Computed values

With DFT-r2SCAN, we obtain for V₂Cr₄Al₃C₃ (vanadium chromium aluminum carbide) (space group C2/c, #15) an elastic tensor component C11 of 342 GPa, an elastic tensor component C12 of 64.3 GPa, an elastic tensor component C13 of 77.1 GPa, an elastic tensor component C22 of 339 GPa, an elastic tensor component C23 of 74.3 GPa and an elastic tensor component C33 of 299 GPa.

Calculations on Cs₃UNp₂Se₆ (cesium uranium neptunium selenide) (space group C2/m, #12) with r²SCAN+rVV10 yield an E_f of -1.75 eV/atom.

With r²SCAN+rVV10, we obtain for Ba₂SiTe₄ (space group P2₁/m, #11) a principal component of the electric field gradient at the silicon site of -0.78 ×10²¹ V/m² and an EFG asymmetry parameter η at the Si site of 0.85.

With DFT-r2SCAN, we obtain for intermetallic TbCuIn (space group P6̄2m, #189) a bulk modulus of 84 GPa.

Calculations on intermetallic Mg₅Pt₄Sn (space group P4/mmm, #123) with DFT-r2SCAN yield a shear modulus of 31.0 GPa, a modulus of elasticity of 84.3 GPa, a transverse contraction ratio of 0.36, a ρ_calc of 9.99 g/cm^3, a bulk modulus of elasticity of 98.2 GPa and an elastic anisotropy (universal index) of 2.8.

Calculations on Mg3Ir2CuIn3 (space group P-62m) with DFT-r2SCAN yield a 5d orbital population per Ir atom (occupied states) of 8.4, a centroid of the occupied Ir 5d PDOS (EF = 0) of -2.20 eV, a 3d orbital population per Cu atom (occupied states) of 9.7, a centroid of the occupied Cu 3d PDOS (EF = 0) of -3.52 eV, a 5s orbital population per In atom (occupied states) of 1.3 and a centroid of the occupied In 5s PDOS (EF = 0) of -6.00 eV.

Calculations on Fe3Am(BO3)4 (space group C2) with r²SCAN+U shifted to the HSE06 gap yield an index of refraction at 589 nm for light polarized 54° from the c-axis of 1.88, a refractive index at 589 nm for light polarized along b of 1.95 and a RI at 589 nm (vibration direction 30° from a) of 1.95.

Calculations on intermetallic FePd₄Ag (space group Pmmm, #47) with DFT-r2SCAN yield a 3d-projected local density of states at the Fermi level per eV per iron atom of 0.83, a 4d-projected local density of states at the Fermi level per eV per palladium atom of 0.35 and a 4d-projected local density of states at the Fermi level per eV per silver atom of 0.073.

With r²SCAN+rVV10, we obtain for Gd₁₀C₄Cl₁₇ (space group P1̄, #2) a mean Gd Bader volume of 17.0 Å3, a mean C Bader volume of 14.2 Å3 and a mean Cl Bader volume of 31.9 Å3.

Calculations on BaTeO3 (space group P21) with DFT-r2SCAN yield a conduction-band effective mass along b of 2.2 m_0, an electron effective mass at 8° from the a axis of 4.5 m_0 and a me* at 8° from the ab-plane normal of 9.7 m_0.

Calculations on TiTa₃C₂As₂ (space group P3m1, #156) with DFT-r2SCAN yield a mean imaginary dielectric constant ε₂ due to interband transitions at wavelengths of 800 to 2500 nm of 28.

Calculations on ScPt7Si2 (space group I4/mmm) with DFT-r2SCAN yield a mean atomic volume of 15.6 Å³ per atom.